Simulation summary

Calculations on the Al_Zn defect in ordered Mg0.4Zn0.6Se0.2S0.8 [I-4m2] (site 2a at 0 0 0) with r2SCAN with HSE06 band edges yield a transition level above valence band (+1/0) of 3.48 eV and a transition level below conduction band (+1/0) of 0.05 eV.